We ran PBEsol ΔSCF on r2SCAN+rVV10 geometries on a C atom (in C6H16NSi; bonded to 3 H and Si; one of 2 alike) of the adsorbed product of the step O-H* + SiMe3(NEt2) → O-SiMe2(NEt2)* + CH4 on OH-terminated α-cristobalite SiO2(101) bearing 4.9 single Si–OH groups per square nanometer (0.61 nm⁻² coverage) (remark: its lab check passed, but had no case like this; the product may have lower forms) and found that its C 1s core ionization energy (relative to the vacuum level of the surface with no adsorbate, calibrated using one experimental peak) is 289.96 eV.
When a C atom (bonded to H and 2 C; C-C 1.37 to 1.44 Å; one of 2 alike) of intact adsorbed MgCp2 on O-covered Mo(110) (0.50 ML, threefold sites, 2×1) (0.89 nm⁻² coverage) is calculated with PBEsol ΔSCF on r2SCAN+rVV10 geometries (remark: its lab check passed, but had no case like this; partly dissociated, with a bond stretched by over 18%), the C 1s BE (vs. EF, one-point calibration to experiment) is 284.05 eV.
We ran r2SCAN ΔSCF on r2SCAN+rVV10 geometries on a C atom (in CHO2; bonded to 2 O, and to Ru of the surface) of reacted HCOOH (split into CHO2 (on Ru) and H (on Ru)) on pristine ruthenium (0001) substrate (0.99 nm⁻² coverage) (remark: other products may be lower) and found that its C 1s BE (vs. EF, one-point calibration to experiment) is 286.68 eV.
We ran r2SCAN ΔSCF on r2SCAN+rVV10 geometries on a C atom (bonded to 3 H and C) of intact adsorbed EtOH on amorphous HfO2 surface at a coverage of 6.7 OH per nm² (0.84 nm⁻² coverage) (remark: its lab check passed, but had no case like this; one small patch, and a learned potential made the glass) and found that its C 1s core ionization energy (relative to the vacuum level of the surface with no adsorbate, calibrated using one experimental peak) is 289.70 eV.